Within LDA, HfAuAl in No. 216 is found to have a bulk modulus of 144 GPa. BaSnS2 in No. 11 was studied in GGA-PBEsol, where its bulk modulus equals 35 GPa. RuNiGaMg in No. 47 was studied in HSE06, where its bulk modulus equals 158 GPa. Nb3CrC4 in No. 221 was studied in SevenNet-0 (machine-learned potential), where its bulk modulus equals 311 GPa.